Computed values

## GeAs2O7 in P21
r2SCAN+rVV10 results
magnetic moment: 0.00 μB/atom

## Sr6Zr2SnO10S2 in P-1
r²SCAN results
magnetic moment: 0.00 μB/atom

## Sr2CoTaO6 in Cm
r²SCAN results
magnetic moment: 0.00 μB/atom

## HfTaSe4 in P2/m
r2SCAN+rVV10 results
magnetic moment: 0.00 μB/atom

## WMo2O6 in P4_2/mnm
r2SCAN+U results
magnetic moment: 0.00 μB/atom

## MgIn2SiN4 in Pmn2_1
HSE06 results
magnetic moment: 0.00 μB/atom

## Sc4SnSe3 in I4/mmm
PBEsol results
magnetic moment: 0.00 μB/atom

## Mo8TcS15 in P3m1
r2SCAN+rVV10 results
magnetic moment: 0.00 μB/atom

## AgZn3AlTeS4 in P1
r²SCAN results
magnetic moment: 0.00 μB/atom

## GdY2Sc2ZrO12 in Cm
r²SCAN results
remark: the magnetic order is undecided
magnetic moment: 0.39 μB/atom

## Ba3NTe in Cmcm
r²SCAN results
remark: the magnetic order is undecided
magnetic moment: 0.18 μB/atom

## ThCu4Ag in F-43m
r²SCAN results
magnetic moment: 0.00 μB/atom

## LiGeTaO5 in P2_1/c
r²SCAN results
magnetic moment: 0.00 μB/atom

## Zn7PbGe8As16 in P1
HSE06 results
magnetic moment: 0.00 μB/atom

## NbFe10Co18Ni4Cu2Ga13 in Pm
r²SCAN results
remark: the magnetic order is undecided
magnetic moment: 0.00 μB/atom

## Sr4Ca9Cd4O17 in P4/mmm
r²SCAN results
magnetic moment: 0.00 μB/atom

## Sr7ZnIr16O48 in P31m
r²SCAN results
remark: the magnetic order is undecided
magnetic moment: 0.03 μB/atom

## FeTi2TaO8 in Pmma
r2SCAN+U results
magnetic moment: 0.00 μB/atom

## TiVO3 in R3c
HSE06 results
magnetic moment: 0.00 μB/atom

## SnV2Br6 in P-1
r2SCAN+rVV10 results
magnetic moment: 0.00 μB/atom

## AlMo4N6 in P-31m
r²SCAN results
magnetic moment: 0.00 μB/atom

## NaLuPt6Ag2B2 in R3m
r²SCAN results
magnetic moment: 0.00 μB/atom

## Cu2GeO3 in Cc
r²SCAN results
magnetic moment: 0.00 μB/atom

## Na3TlCl4 in Pm-3m
r2SCAN+rVV10 results
magnetic moment: 0.00 μB/atom

## VSiO(PO4)2 in P-1
r²SCAN results
magnetic moment: 0.00 μB/atom

## CdAlO2 in R-3m
r2SCAN+U results
magnetic moment: 0.00 μB/atom

## ScTiW2 in P4/nmm
r²SCAN results
magnetic moment: 0.00 μB/atom

## Ca2MgTaO5F in Pc
r²SCAN results
magnetic moment: 0.00 μB/atom

## β-tungsten disilicide
r²SCAN results
magnetic moment: 0.00 μB/atom

## MgRhIn2 in Cmcm
r²SCAN results
magnetic moment: 0.00 μB/atom

## Cu16In8Al8GeS31 in P1
r2SCANh results
magnetic moment: 0.00 μB/atom

## CaHf4CN4 in R-3m
PBEsol results
magnetic moment: 0.00 μB/atom